At the r2SCAN meta-GGA level, LaAgAu [P-6m2] shows a ⟨V_Bader⟩(La) of 22.6 Å^3, a ⟨V_Bader⟩(Ag) of 23.3 Å^3 and a ⟨V_Bader⟩(Au) of 27.5 Å^3.
At the r2SCAN meta-GGA level, Sc₂InGa₂ [P4/mbm] shows a shear modulus μ of 54.5 GPa, a Young modulus of 134 GPa, a Poisson ratio of 0.23, a mass density of 5.77 g/cm³, a bulk modulus of 83.7 GPa and a Ranganathan–Ostoja-Starzewski anisotropy index of 0.30.
According to r2SCAN meta-GGA, Ba₄Pt₃Zn [Pmm2] has an interband ε2 at 3 eV of 10 and an interband ε2 at 5 eV of 4.0.
According to r2SCAN meta-GGA, VWMo [I4mm] has a Drude plasma frequency of 6.85 eV, a root mean square (RMS) electron velocity on the Fermi surface of 8.33 ×10⁵ m/s, a λ × ρ0 of 9.04 ×10⁻¹⁶ Ω m², a lowest free-carrier plasma energy of 6.60 eV, a largest intraband plasma frequency of 6.97 eV and a product of resistivity and electron mean free path along the most favourable axis of 8.75 ×10⁻¹⁶ Ω m².
According to r²SCAN+rVV10, Bi2GaSe4Cl [C2/m] has an abs(CQ) for Ga of 23.6 MHz, a highest Ga NQR frequency of 11.9 MHz, an EFG Vzz (Cl) of -7.31 ×10²¹ V/m², an electric field gradient asymmetry η at the chlorine nucleus of 0.42, an abs(CQ) for Cl of 14.4 MHz and a highest Cl NQR frequency of 7.43 MHz.
According to r2SCAN meta-GGA, Sc₅S₂ [C2/c] has a reflectance at 450 nm of 39 %, a reflectance at 550 nm of 45 %, a reflectance at 633 nm of 46 % and a reflectance at 650 nm of 46 %.
According to r2SCAN meta-GGA, LaMg₂Ga₂ [P4/mmm] has a Ga 4p orbital occupancy per atom of 2.7 and a centre of gravity of the occupied Ga 4p states with respect to the Fermi energy of -2.01 eV.
At the r²SCAN+U shifted to the HSE06 gap level, MgMnO₃ [Pnma] shows a real part of the refractive index for E ∥ a at 589 nm of 2.74, a b-axis refractive index at 589 nm of 2.80 and an index of refraction for c-polarized light (589 nm) of 2.64.